DFT results

Pt4CoCuAl6 (space group I4/mmm, no. 139); r2SCAN-L (remark: doubtful: it includes the strain energy of another functional's geometry); formation energy from the elements: -0.7 eV per atom
Sc4RhPd2Au (space group R-3m); PET-OMAD-S (machine-learned potential); formation energy from the elements: -0.9 eV per atom
Hf2Zr3C2N3 (space group I4/mmm, no. 139); DFT-HSE06 (remark: doubtful: it includes the strain energy of another functional's geometry); formation energy from the elements: -1.6 eV per atom
Sc4CSe3 (space group I4/mmm, no. 139); BLYP (remark: doubtful: it includes the strain energy of another functional's geometry); formation energy from the elements: -1.3 eV per atom
Y3Au2Ga (space group P4/mmm, no. 123); SG4 (remark: doubtful: it includes the strain energy of another functional's geometry); formation energy from the elements: -0.8 eV per atom
RhSbO4 (space group P21/c, no. 14); r2SCAN+rVV10; formation energy from the elements: -1.4 eV per atom
IrPtPd2Ge4 (space group Pm, no. 6); LAK (remark: doubtful: it includes the strain energy of another functional's geometry); formation energy from the elements: -0.4 eV per atom
In2Ga4Te3Se3 (space group Cm, no. 8), 2D sheet, 1 layer; MACE-MPA-0+D3(BJ) (machine-learned potential); formation energy from the elements: -0.3 eV per atom
Ti6PtTe2 (space group P-62m, no. 189); PET-MAD-S 1.6 (machine-learned potential); formation energy from the elements: -0.6 eV per atom
Rh2Cu5 (space group C2/c, no. 15); DFT-r2SCAN; formation energy from the elements: 0.1 eV per atom
Mg2HgZnSe4 (space group I-42m); PET-OMat-S+D3(BJ) (machine-learned potential); formation energy from the elements: -0.8 eV per atom
FrICl2 (space group R-3m); SG4; formation energy from the elements: -1.1 eV per atom